| Crystal | Symmetry | Theory | Remark | Highest-frequency Γ mode without LO–TO splitting [cm^-1] |
|---|---|---|---|---|
| BiTaS2 | R-3m | PET-OMAD-S (machine-learned potential) | without LO-TO splitting | 323 |